Computed values

formula  case  functional  remark  onset of the O K-edge absorption (where the cross-section reaches 0.25 Mb) [eV]  centroid of the O K-edge absorption (over 528 to 548 eV) [eV]  peak energy of the O K-edge absorption (1st of 2 peaks) [eV]  peak energy of the O K-edge absorption (2nd of 2 peaks) [eV]
amorphous InGaZnO4 cooled from the melt at 270 K/ps  O atom (neighbours Zn at 1.86 Å (which has 4 O), In at 2.08 Å (6 O), In at 2.08 Å (6 O)), pristine, quenched model 2, 1 eV broadening, energies calibrated against the measured ZnO peak  LAK with a full core hole on r2SCAN geometries  such values missed their lab check; a learned potential made the glass  531.52  538.43  533.2  536.4